Simulation summary

1. Sn_4 cluster on the clean RuAl(110) surface, best structure from the search, no reaction with the substrate: DFT (PBEsol) (remark: the same calculation in r2SCAN+rVV10 missed its lab check; the program warned about an electronic state) cohesive energy per atom of the adsorbed cluster, including its bonding to the surface, vs. free atoms (positive = bound) 4.74 eV
2. a 4-atom Ni cluster on β-Si3N4(10-10) with 4.5 NH2 and 4.5 NH per nm², lowest form found, unreacted with the surface: HSE06+D3(BJ)//r²SCAN+rVV10 (remark: the same calculation in r2SCAN+rVV10 missed its lab check; an atom lies within the surface) cohesive energy per atom of the adsorbed cluster, including its bonding to the surface, vs. free atoms (positive = bound) 2.20 eV
3. a 4-atom Co cluster on bare monoclinic WO3(001), lowest form found, unreacted with the surface: r²SCAN+rVV10 (remark: this method missed its lab check) cohesive energy per atom of the adsorbed cluster, including its bonding to the surface, vs. free atoms (positive = bound) 3.63 eV, E_2 + E_2 − E_N (adsorbed clusters, N the total number of atoms) -0.48 eV
4. Ru_2 on single-layer MoTe2, best structure from the search, no reaction with the substrate: HSE06+D3(BJ)//r²SCAN+rVV10 (remark: the same calculation in r2SCAN+rVV10 missed its lab check; rests on an intact structure that is metastable against reacting with the surface; the flat form isn't level) cohesive energy per atom of the adsorbed cluster, including its bonding to the surface, vs. free atoms (positive = bound) 2.79 eV
5. 6-atom Sn cluster on Si(100)-(2×1):H with one H on each dimer atom, best structure from the search, no reaction with the substrate: DFT (PBEsol) (remark: the same calculation in r2SCAN+rVV10 missed its lab check; the program warned about an electronic state) cohesive energy per atom of the adsorbed cluster, including its bonding to the surface, vs. free atoms (positive = bound) 2.97 eV
6. Bi_3/1T-SnS2 (monolayer), best structure from the search, no reaction with the substrate: DFT (PBEsol) (remark: the same calculation in r2SCAN+rVV10 missed its lab check) cohesive energy per atom of the adsorbed cluster, including its bonding to the surface, vs. free atoms (positive = bound) 2.28 eV
7. a 3-atom Sn cluster on α-cristobalite SiO2(101) with 2.4 OSiMe3 and 2.4 OH per nm², lowest form found, unreacted with the surface: DFT (PBEsol) (remark: the same calculation in r2SCAN+rVV10 missed its lab check; may include a change of the surface itself; an atom lies within the surface; the program warned about an electronic state; a cluster changed between flat and heaped in this method; the flat form isn't level) cohesive energy per atom of the adsorbed cluster, including its bonding to the surface, vs. free atoms (positive = bound) 2.09 eV
8. Sn_4 cluster on the clean W-terminated WC(0001) surface, best structure from the search, no reaction with the substrate: DFT (PBEsol) (remark: the same calculation in r2SCAN+rVV10 missed its lab check; a larger cell may hold a lower, longer shape; the program warned about an electronic state) cohesive energy per atom of the adsorbed cluster, including its bonding to the surface, vs. free atoms (positive = bound) 4.76 eV
9. Mn_4/1T-PtSe2 (monolayer), best structure from the search, no reaction with the substrate: DFT (PBEsol) (remark: the same calculation in r2SCAN+rVV10 missed its lab check; rests on an intact structure that is metastable against reacting with the surface; its magnetic state differs between methods) cohesive energy per atom of the adsorbed cluster, including its bonding to the surface, vs. free atoms (positive = bound) 2.48 eV
10. Bi2 cluster on freestanding monolayer MoS2 with one in 16 top S atoms missing, best structure from the search, no reaction with the substrate: DFT (PBEsol) (remark: the same calculation in r2SCAN+rVV10 missed its lab check; the flat form isn't level) cohesive energy per atom of the adsorbed cluster, including its bonding to the surface, vs. free atoms (positive = bound) 2.41 eV